Simulation summary

When VPtSSe3 in Pm, no. 6 is calculated with DFT-LDA, the calculated bandgap energy is 0.00 eV.
When Mg6Se5O in P31m is calculated with r2SCAN-L, the calculated bandgap energy is 2.51 eV.
When barium hydride in Pnma, no. 62 is calculated with DD-PBE0, the calculated bandgap energy is 4.39 eV.
We ran HISS on Co2Ga3 in P-3m1, no. 164 and found that its calculated bandgap energy is 0.00 eV.